DFT results

| Compound | Symmetry | System | Functional | Remark | Density of states within about 0.2 eV of the Fermi level [states/eV per atom] |
|---|---|---|---|---|---|
| BaMnPAs | I4/mmm, #139 | - | PBE | doubtful | 0.278 |
| Ba2CaReS6 | I4/m, #87 | -3% uniaxial strain along [001] | rev-vdW-DF2 | - | 0.486 |